First-principles data

According to DFT-HSE06, Sb on the Si site near the interface of Si4O5N2 on Si(001) (interface 2, depth 1.2 Å into a-Si4O5N2, CN(N) = 1, CN(O) = 3) (remark: one site in one model) has a total spin moment in charge state -1 of 0.00 μ_B, a closest-neighbor bond length of the Sb atom, to O, charge state -1 of 1.934 Å and an IAO partial charge on Sb (charge state -1) of 1.48 e.